As measured, IrO2 (P42/mnm) has a = 4.49, c = 3.14 Å (rutile) and a density of 11.7 g/cm³ (tetragonal, 298 K). Within DFT-r2SCAN, iridium oxide (IrO2) (space group P4_2/mnm) is found to have a unit-cell parameter a of 4.487 Å, a lattice parameter c of 3.162 Å, a density of 11.70 g cm⁻³ and a mean nearest-neighbour (NN) spacing of 1.959 Å. In experiments on AlPt (P213), a = 4.855 Å (B20) and the density is 12.8 g/cm³ (X-ray). FeSi-type AlPt was studied in DFT-PBEsol, where its unit-cell parameter a equals 4.868 Å, its density equals 12.78 g cm⁻³, its mean nearest-neighbour (NN) spacing equals 2.596 Å, its smallest first-neighbour distance of platinum equals 2.596 Å and its largest Pt–ligand distance in the first coordination shell equals 2.613 Å. As measured, Cu3Pt (Pm-3m) has a = 3.682 Å (ordered Cu3Au type). Within DFT-PBEsol, Cu3Au-type Cu3Pt is found to have a unit-cell parameter a of 3.667 Å, a density of 12.99 g cm⁻³, a mean nearest-neighbour (NN) spacing of 2.593 Å, a smallest first-neighbour distance of copper of 2.593 Å and a largest Cu–ligand distance in the first coordination shell of 2.593 Å. When AgCl (Fm-3m) is measured, a = 5.547 Å (sodium chloride structure) and the density is 5.56 g/cm³ (cerargyrite, given as specific gravity). Within DFT-PBEsol, rock salt AgCl (space group Fm-3m) is found to have a unit-cell parameter a of 5.446 Å, a density of 5.893 g cm⁻³, a mean nearest-neighbour (NN) spacing of 2.723 Å and a mean nearest-neighbour (NN) distance of silver for a coordination number of 6 of 2.723 Å. SnSi5 (space group I-4m2) (-1.5% biaxial strain in the (001) plane) was studied in DFT-r2SCAN, where its unit-cell parameter a equals 3.911 Å, its lattice parameter c equals 17.13 Å, its density equals 3.284 g cm⁻³, its mean nearest-neighbour (NN) spacing equals 2.392 Å, its smallest first-neighbour distance of silicon equals 2.360 Å and its largest Si–ligand distance in the first coordination shell equals 2.538 Å. When unstrained IrSn (NiAs type (B8), P63/mmc) is measured, a = 3.99, c = 5.57 Å. Within DFT-PBEsol, NiAs-type IrSn (space group P63/mmc) (+0.8% biaxial strain in the (0001) plane) is found to have a unit-cell parameter a of 4.012 Å, a lattice parameter c of 5.558 Å, a density of 13.33 g cm⁻³, a mean nearest-neighbour (NN) spacing of 2.701 Å, a smallest first-neighbour distance of iridium of 2.701 Å and a largest Ir–ligand distance in the first coordination shell of 2.779 Å. beryllium zinc sulfide (BeZnS2) (space group P3m1) (uniaxial strain ε = +3% along [0001]) was studied in DFT-PBEsol, where its unit-cell parameter a equals 3.574 Å, its lattice parameter c equals 6.137 Å, its density equals 3.388 g cm⁻³, its mean nearest-neighbour (NN) spacing equals 2.178 Å, its smallest first-neighbour distance of beryllium equals 2.126 Å and its largest Be–ligand distance in the first coordination shell equals 2.176 Å. Within DFT-PBEsol, magnesium zinc oxide (MgZn2O3) (space group I4/mmm) (uniaxial strain ε = -2.25% along [001]) is found to have a unit-cell parameter a of 3.034 Å, a lattice parameter c of 12.44 Å, a density of 5.891 g cm⁻³, a mean nearest-neighbour (NN) spacing of 2.070 Å, a smallest first-neighbour distance of oxygen of 2.064 Å and a largest O–ligand distance in the first coordination shell of 2.145 Å.